Calculated properties

Within DFT (r2SCAN), a neutral U vacancy (site 1 of 2) in SrCaU2O8 (space group P2/m) (24-atom cell) is found to have a total spin moment m_s of the cell of 2 μ_B and a maximum local spin moment of 0.872 μ_B.

Within DFT (r2SCAN), Au7Pt (space group Fm-3m) is found to have a lattice constant a of 8.195 Å.

A (100)-oriented surface of AlIr2ZrCa (space group I-4m2) (6.3 Å slab) was studied in vdW-DF3-opt1, where its WF equals 3.94 eV.

K2RbCsOI2 (space group I4mm) was studied in DFT (r2SCAN), where its lattice constant a equals 5.428 Å and its cell parameter along the c axis equals 18.48 Å.